Computed values

At the rev-vdW-DF2 level, the reaction CH$_4$* → CH$_3$* + H* on Al/Sc-terminated Al$_3$Sc(111) precovered with 8.6 CH$_3$ per nm² (cell cross-section 1.16 nm^2) (remark: not checked against measurements) shows a reaction energy at infinite separation of the adsorbed species of 0.88 eV.
At the r2SCAN+rVV10 level, the C interstitial in alpha-diarsenic tritelluride (remark: this charge state isn't settled) shows a Bader charge of the C atom in charge state -2 of -1.15 e.
According to transition-state theory with Eckart tunneling on PBE0-D3(BJ)//ωB97X-D3(BJ), the gas-phase protolysis MoH2Cp2 + CH3CH(CH3)OH → MoH(CH3CH(CH3)O)Cp2 + H2 (remark: the same calculation in ωB97M-V missed its lab check on rates) has a log10 of the bimolecular rate constant in cm³/(molecule·s) at 100 °C (high-pressure limit) of -45.6, a log10 of the bimolecular rate constant in cm³/(molecule·s) at 200 °C (high-pressure limit) of -39.3, a log10 of the bimolecular rate constant in cm³/(molecule·s) at 300 °C (high-pressure limit) of -35.0 and a log10 of the bimolecular rate constant in cm³/(molecule·s) at 400 °C (high-pressure limit) of -32.0.
At the RPBE level, copper monoiodide [No. 216] (tensile axis ∥ [100], all other σ$_{ij}$ = 0) shows a true tensile stress σ at ε = 1% of 0.23 GPa, a true tensile stress σ at ε = 2.5% of 0.59 GPa, a true tensile stress σ at ε = 5% of 1.20 GPa, a true tensile stress σ at ε = 7.5% of 1.87 GPa, a true tensile stress σ at ε = 10% of 2.53 GPa and a true tensile stress σ at ε = 12.5% of 3.20 GPa.
According to DFT-HSE06, a vacancy–Be defect pair ($\mathrm{V_{N}}$–$\mathrm{Be_{B}}$) in c-boron nitride (charge -1, spin 1/2, about Cs symmetry, nucleus: N with 4 B at 1.54 to 1.57 Å, 4.08 Å from the atom with the most spin, mean of 2 alike) has an isotropic hyperfine parameter A$_{iso}$ of ¹⁴N of 9.98 MHz, a ¹⁴N dipolar HFCC A$_{dip}$ (A∥ = A$_{iso}$ + 2A_dip) of 1.11 MHz, a C$_Q$(¹⁴N) of 0.23 MHz, an electric field gradient asymmetry parameter of 0.52, a spin density integrated over the atom's Voronoi cell of 0.021 electrons and an atomic s spin population ρ$_s$ (PAW sphere) of 0.003 electrons.
At the HSE06 on r2SCAN+rVV10 geometries level, 2H-MoS$_2$ (P63/mmc) with a substitutional Ti_Mo density of 7.7×10²⁰ cm⁻³ (4.17% of the Mo sublattice) (neutral dopants periodically arranged in the layered bulk, cell fixed to the undoped r2SCAN+rVV10 one, spin-orbit interaction omitted) (remark: not checked against measurements; one dopant per cell can't show mixed charge states) shows a no. of free carriers per dopant (host conduction or valence band) of 0.00.
At the r2SCAN ΔSCF on r2SCAN+rVV10 geometries level, a C atom (in C2H6Al; bonded to 3 H and Al; one of 2 alike) of the adsorbed product of the step N-H* + AlMe3 → N-AlMe2* + CH4 on TiN(111), with a full layer of NH in the places of the next N (coverage 1.08 per nm²) (remark: its lab check passed, but had no case like this; an idealized termination; the product may have lower forms; the hole is probably overscreened in this small cell) shows a BE(C 1s) relative to the Fermi edge with single-line experimental calibration of 283.97 eV.
At the RPBE ΔSCF on r2SCAN+rVV10 geometries level, a surface Ta atom (bonded to 10 Ta, and to 2 F of the adsorbate; 0.1 Å above the adsorbate-free surface's top heavy atom) beside reacted XeF2 (split into Xe (with no bond to the surface) and 2 × F (on Ta)) on pristine tantalum (110) substrate (adsorbed at a surface density of 0.81 × 10¹⁴ per cm²) (remark: its lab check passed, but had no case like this; other products may be lower) shows a BE(Ta 4f7/2) relative to the Fermi edge with single-line experimental calibration of 22.39 eV and a Ta 4f7/2 core-level shift with respect to the substrate line of 0.82 eV.
At the DFT-r2SCAN level, indium monoarsenide [No. 216] (under [111] uniaxial compressive stress) shows a [1$\bar{1}$0] lateral strain at a longitudinal compressive strain of 0.8% of 0.2 %, a [1$\bar{1}$0] lateral strain at a longitudinal compressive strain of 2% of 0.5 %, a [1$\bar{1}$0] lateral strain at a longitudinal compressive strain of 4% of 1.0 %, a [1$\bar{1}$0] lateral strain at a longitudinal compressive strain of 6% of 1.5 %, a [1$\bar{1}$0] lateral strain at a longitudinal compressive strain of 8% of 2.1 % and a [1$\bar{1}$0] lateral strain at a longitudinal compressive strain of 10% of 2.7 %.
According to rev-vdW-DF2, the bond-breaking step CH$_3$CH$_2$I* → CH$_3$CHI* + H* on iodine-precovered ruthenium (0001), 4.9 I nm⁻² (cell cross-section 1.02 nm^2) (remark: this method missed its lab check on clean surfaces' barriers) has an E$_{TS}$ − E$_{IS}$, with the adsorbed reactant as initial state of 1.01 eV and an E$_{TS}$ − E(separately adsorbed products) of 0.65 eV.
At the DFT-PBEsol level, the band of the rock of CH3 bonded to C (mixed with the rock of CH2 bonded to C and N; the higher in wavenumber of 2 such; one mode per cell) at the reacting site before the step O-SiH2(NEt2)* + H2O → O-SiH2(OH)* + HNEt2 (earlier: SiH2(NEt2)2 binds at O-H and loses NEt2 as HNEt2) on amorphous InGaZnO4 with 6.9 OH per nm² (1.2 nm² cell) (remark: such values missed their lab check in r2SCAN+rVV10; one small patch, and a learned potential made the glass) shows a vibrational frequency in the harmonic approximation of 1085 cm-1.
According to r2SCAN ΔSCF on r2SCAN+rVV10 geometries, a Br atom (in Br4Ti; bonded to Ti, and to 3 Mo of the surface; one of 2 alike) of reacted TiBr4 (split into Br2Ti (on Mo) and 2 × Br (on Mo)) on pristine molybdenum (110) substrate (adsorbed at a surface density of 0.89 × 10¹⁴ per cm²) (remark: its lab check passed, but had no case like this; other products may be lower) has a BE(Br 3d5/2) relative to the Fermi edge with single-line experimental calibration of 69.88 eV.